Within HSE06 hybrid DFT, Sr at the Hf position adjacent to Lu at the Hf position (Sr_Hf–Lu_Hf) in monoclinic HfO2 (remark: the host may rearrange around Lu_Hf–Sr_Hf(0); the host may rearrange around Sr_Hf(+1)) is found to have a binding energy E_b (Lu_Hf^{-1} + Sr_Hf^{+1} -> (Lu_Hf–Sr_Hf)^{0}, positive if bound) of 0.80 eV.